formula; symmetry; system; theory; remark; result
Ca2BiSbO6; R3; -; r2SCAN; -; "piezoelectric stress coefficient e_33 maximized over crystal orientation 2.36 C m⁻²; maximum d_33 over all directions 25.2 pC/N; maximum shear piezoelectric coefficient d 23.8 pC/N; hydrostatic charge coefficient d_h (absolute value) 13.6 pC/N; maximum longitudinal piezoelectric voltage coefficient g_33* 104 mV m/N; largest electromechanical coupling k_t² 18.4 %"
Ba1 O6 Pt1 Te1; P312; mobile holes (h⁺); r2SCAN+SOC; The holes are so heavy that they may hop rather than move in bands, which the calculation assumes; "thermoelectric power at 600 K and a carrier density of 1e+18 cm⁻³ 815 uV/K; thermoelectric power at 600 K and a carrier density of 1e+19 cm⁻³ 616 uV/K; thermoelectric power at 600 K and a carrier density of 1e+20 cm⁻³ 418 uV/K; thermoelectric power at 600 K and a carrier density of 1e+21 cm⁻³ 223 uV/K"
Bi1 Ca2 Sb1 Zn1; Cmc2₁; -; r2SCAN+rVV10 and r2SCAN; signs depend on the cell's orientation; "piezoelectric strain coefficient d15 -2.5 pC/N; piezoelectric strain coefficient d24 -12.0 pC/N; piezoelectric strain coefficient d31 -7.7 pC/N; piezoelectric strain coefficient d32 -12.7 pC/N; piezoelectric strain coefficient d33 34.5 pC/N"
AgAuTe; C2/m; -; r2SCAN+SOC; The undoped crystal's own electrons and holes change the coefficient by 10 μV/K or more up to 10²¹ per cm³ at 300 K, up to 10²¹ at 600 K and up to 10²¹ at 900 K, and the second set's often at heavier doping and lower temperature too. Those values hang on the overlap, and on giving electrons and holes the same relaxation time. r2SCAN can close a real gap. HSE06 gives these bands no gap; "undoped thermopower S at 300 K with relaxation time inversely proportional to the DOS -15 uV/K; undoped thermopower S at 600 K with relaxation time inversely proportional to the DOS -27 uV/K; undoped thermopower S at 900 K with relaxation time inversely proportional to the DOS -38 uV/K"